At the r²SCAN+rVV10 level, α2-Ti$_3$Al(0001) deposited on trigonal SrMg$_2$As$_2$(0001) shows a shortest distance across of 2.63 Å and an interface dipole of 1.64 eV.

At the r²SCAN+rVV10 with HSE06 band edges level, the Pt(111)–corundum-type In$_2$O$_3$(01−12) interface shows an electron barrier of 0.31 eV.

At the r2SCAN level, C54-TiSi$_2$(010)/Si(001) interface with Sb substituted for Si (2D concentration of 1.35×10¹⁴ atoms per cm²) (remark: the contact is strongly strained; an idealized interface; this method failed its lab check) shows an energy relative to the main interface site (in place of Si, in the interior of C54-TiSi2) of 0.49 eV.

At the r²SCAN+rVV10 level, fluorite CaF$_2$(110) deposited on cubic FeCo(110) (remark: this method missed its lab check) shows an electronic permittivity of the film along the normal of 2.21.

At the r²SCAN with HSE06 band edges level, the InAs(001)/ScIr interface (remark: this method failed its lab check) shows an electron barrier of -0.63 eV and a hole barrier of 0.88 eV.

According to r²SCAN+rVV10 with HSE06 band edges, B2 TiRe(100)/tetragonal La$_2$O$_2$Te(101) (remark: this method failed a lab check: a barrier's change between two metals on one substrate) has an electron barrier of 1.03 eV and a hole barrier of 1.59 eV.

At the r2SCAN level, a crystalline NbZrC$_2$/ZrO$_2$ stack, interfacial oxygen 7 nm⁻² (remark: a learned potential made the glass; this method failed its lab check) shows an effective work function of 3.480 eV.

According to r²SCAN+rVV10, the Tl(0001)–corundum-type Al$_2$O$_3$(11−20) interface (remark: this method failed a lab check: a work of adhesion's change between two substrates) has a work of separation of 0.48 J/m², a work of adhesion (at most twice the metal's surface energy) of 0.48 J/m² and a contact angle of 89 degrees.